Calculated properties

The reaction Al(hfac)2* + F* + Hhfac(g) → Al(hfac)3* + HF(g) at a top Al atom (originally bonded to 3 O and 3 F) on fluorinated α-Al2O3 (0001) surface with an F coverage of 15.3 nm⁻² (1.37 nm² cell) was studied in ωB97M-V//r2SCAN+rVV10 (remark: not checked against measurements), where its reaction energy of the ligand uptake step equals 0.16 eV.
The reaction Hf* + F* + Si(CH3)3(OCH3)(g) → Hf(OCH3)* + SiF(CH3)3(g) at a top Hf atom (originally bonded to 6 F) on amorphous HfF4 (1.39 nm² cell) was studied in r2SCAN+rVV10 (remark: not checked against measurements; one site of one small amorphous model), where its reaction energy of the ligand uptake step equals -0.52 eV.
Within HSE06-D3(BJ)//r2SCAN+rVV10, the reaction Y(HCOO)* + HCOOH(g) → Y(HCOO)2* + H* (on O) at a top Y atom (originally bonded to 5 O) on clean Y2O3(111) surface of the bixbyite phase (1.94 nm² cell) (remark: not checked against measurements; a state may be metastable) is found to have a reaction energy of the ligand uptake step of -2.24 eV.
The reaction Zn* + F* + HI(g) → ZnI* + HF(g) at a top Zn atom (originally bonded to 5 F) on (110) ZnF2 surface (1.65 nm² cell) was studied in RPBE//r2SCAN+rVV10 (remark: not checked against measurements), where its reaction energy of the ligand uptake step equals -0.20 eV.